Calculated properties

| crystal | symmetry | case | theory | result |
|---|---|---|---|---|
| MoNiAs | P-62m | (10-10) surface, 15.5 Å film | r²SCAN+rVV10 | density of states within about 0.2 eV of the Fermi level 0.697 states/eV per atom |
| Y2Fe3Al(10-10) slab | #194 | d_slab = 13.4 Å | PBEsol | density of states within about 0.2 eV of the Fermi level 1.023 states/eV per atom; spin polarisation near the Fermi level -28.75 %; largest spin moment on one atom 2.106 μB |